First-principles data

We ran r2SCAN+rVV10 on one N2 molecule in amorphous SiOₓ with x = 1.5 (modelled as Si44O66) (at one cell's lowest site, centred 3.02 Å from the nearest atom of the undisturbed glass, closest contact N to O 2.94 Å, at rest) (remark: the glass is a bond-switching model) and found that its net Bader charge on the molecule is -0.01 e, its molecular bond length d is 1.112 Å, its maximum host-atom displacement is 0.10 Å and its deformation energy of the glass is 0.01 eV.